First-principles data

initially bare Al(110), then modified (added F: 8.9 per nm²), recoil ejection of AlF from the surface, kick along the outward normal to the group AlF as a whole, which has 4 Al-F and 1 Al-Al bonds to the surface and whose Al lies 1.43 Å below the highest atom, 0.90 nm² cell at 0 K, one trajectory after a recoil of 11.63 eV by r2SCAN molecular dynamics => magnetic moment within the AlF's atomic spheres (at 83.23 fs) 0.22 μB, magnetic moment within the AlF's atomic spheres (at 106.87 fs) 0.20 μB, magnetic moment within the AlF's atomic spheres (at 136.94 fs) 0.14 μB, magnetic moment within the AlF's atomic spheres (at 190.98 fs) 0.00 μB, magnetic moment within the AlF's atomic spheres (at 262.85 fs) 0.00 μB